First-principles data

With PBEsol, we obtain for AlInGa2P3As (Cm, No. 8) (remark: doubtful) a direction-averaged optical dielectric constant of 10.78 and a direction-averaged n(0) of 3.283.
Calculations on Zn3BiI3 (Pm, No. 6) (at the lattice parameters of Zn3SbI3) with r2SCAN (remark: doubtful) yield a direction-averaged optical dielectric constant of 6.529 and a direction-averaged n(0) of 2.555.
With PBEsol, we obtain for PbZn3TeSe2S (Pm, No. 6) a direction-averaged optical dielectric constant of 8.770 and a direction-averaged n(0) of 2.961.
Calculations on InGa2AlO6 (R-3, No. 148) with HLE16 yield a direction-averaged optical dielectric constant of 3.376, a direction-averaged n(0) of 1.837 and an optical birefringence (extraordinary minus ordinary) of -0.145.
With PBEsol, we obtain for Cd2HgZn3S6 (P3m1, No. 156) ((10-10) in-plane biaxial strain of -1%) (remark: doubtful) a direction-averaged optical dielectric constant of 6.864 and a direction-averaged n(0) of 2.620.
With PBEsol, we obtain for Ca4LaB3O10 (Cm) (at 2.5 GPa) a direction-averaged optical dielectric constant of 3.311 and a direction-averaged n(0) of 1.819.
Calculations on Sc2InYN4 (P2/m) with PBEsol (remark: doubtful) yield a direction-averaged optical dielectric constant of 10.44 and a direction-averaged n(0) of 3.231.
Calculations on Ag3PS4 (Pmn21, No. 31) ((100) in-plane biaxial strain of -1%) with PBEsol (remark: doubtful) yield a direction-averaged optical dielectric constant of 7.898 and a direction-averaged n(0) of 2.810.
Calculations on Na2LaYTe4 (P2/m) with r2SCAN yield a direction-averaged optical dielectric constant of 6.382 and a direction-averaged n(0) of 2.526.
Calculations on NaAgLiRhH6 (F-43m, No. 216) with r2SCAN yield a direction-averaged optical dielectric constant of 5.042, a direction-averaged n(0) of 2.245 and an optical birefringence (extraordinary minus ordinary) of 0.000.
With AK13, we obtain for Li4CuNF2 (Immm, No. 71) a direction-averaged optical dielectric constant of 3.362 and a direction-averaged n(0) of 1.833.
With HLE16, we obtain for Sr3MgO4 (Cmmm, No. 65) a direction-averaged optical dielectric constant of 3.251 and a direction-averaged n(0) of 1.803.